DFT (r2SCAN) predicts that Ba1 Ca1 O6 Ru1 Sr1 [F-43m, #216] (remark: not the ground state) has a magnetic moment of 0.20 μB/atom.
DFT (PBEsol) gives intermetallic HfNiAgAl [F-43m, #216] (in the unit cell of TiNiAgAl) a magnetic moment of 0.00 μB/atom.
hybrid DFT (HSE06) predicts that GdNbO4 (gadolinium orthoniobate) [I4_1/a, #88] has a magnetic moment of 1.17 μB/atom.
MS-PBEl gives NiO (nickel monoxide) [I4/mmm, #139] (↑↑↓) a magnetic moment of 0.33 μB/atom.